Calculated properties

Pt at the Cu Σ3 (111)[1-10] symmetric tilt GB (fcc), solute coverage of one atom per 0.66 nm²
functional: DFT-r2SCAN
remark: not checked against measurements
ΔE$_{seg}$,FS from substitutional bulk Cu, minimum-energy site on either fracture surface, negative if bound: -0.16 eV